Computed values

At the r2SCAN + SOC level, FrKAu2 (space group Amm2) shows a r2SCAN gap with the coupling of 0.00 eV. According to r2SCAN + SOC, PdSn(BO3)2 (space group P-1) has a r2SCAN gap with the coupling of 1.35 eV. At the r2SCAN + SOC level, Li4PtGeO6 (space group C2) shows a r2SCAN gap with the coupling of 2.94 eV. According to r2SCAN + SOC, MgBeGeO4 (space group I-4) has a r2SCAN gap with the coupling of 4.67 eV. At the r2SCAN + SOC level, C12H8O2S (space group P21) shows a r2SCAN gap with the coupling of 3.28 eV. At the r2SCAN + SOC level, C11H7O3Re (space group P-1) shows a r2SCAN gap with the coupling of 3.77 eV. According to r2SCAN + SOC, C7H5NO5Sr (space group P-1) has a r2SCAN gap with the coupling of 3.38 eV. At the r2SCAN + SOC level, sainfeldite (Ca5(HAsO4)2(AsO4)2·4H2O) shows a r2SCAN gap with the coupling of 4.81 eV. At the r2SCAN + SOC level, moganite (SiO2) shows a r2SCAN gap with the coupling of 6.59 eV. Experimentally, SiO2 (phase not stated) has a band gap of 9.0 eV (indirect). According to r2SCAN + SOC, LiAgGaBr5 (space group C2/c) has a r2SCAN gap with the coupling of 3.11 eV. At the r2SCAN + SOC level, Tl3Mg2SnF9 (space group P-3m1) shows a r2SCAN gap with the coupling of 3.22 eV. According to r2SCAN + SOC, C10H7N3S2 (space group P21/m) has a r2SCAN gap with the coupling of 2.47 eV.